Calculated properties

formula & space group & method & remark & energy of mixing from ZnSe and MgSe in the F-43m structure [meV/atom] \\
\hline
MgZnSe2 & P-4m2 & PW91 & doubtful: it includes the strain energy of another functional's geometry & 14.01 \\